First-principles data

## 4H-SiC [P63mc], P on Si's site next to Ti on Si's site, 4H polytype, charge 0, spin 1/2, on the quasi-cubic site of Si and the quasi-cubic site of Si, about C1 symmetry, nucleus: C with 3 Si at 1.84 to 1.85 Å and 1 Ti at 2.11 Å, 2.11 Å from the atom with the most spin
HSE06 results
¹³C Fermi contact term a: -13.5 MHz
dipolar ¹³C hyperfine coupling constant T (A∥ = a_iso + 2T): -0.81 MHz
Voronoi spin population of the atom: 0.013 electrons
site-projected net spin of s character (PAW sphere): -0.002 electrons
atomic p spin population ρp (PAW sphere): -0.008 electrons